First-principles data

With rev-vdW-DF2, we obtain for the band of the scissor of CH2 bonded to C and Zn (one mode per cell) at the reacting site after the step O-SiMe3* + ZnEt2 → O-ZnEt* + SiMe3Et (earlier: SiMe3(NMe2) binds at O-H and loses NMe2 as HNMe2) on α-cristobalite SiO2(101) with 4.9 single silanols per nm² (1.6 nm² cell) (remark: not checked against measurements; the product may have lower forms) an infrared band strength per cell for out-of-plane polarisation of 3.4 km/mol.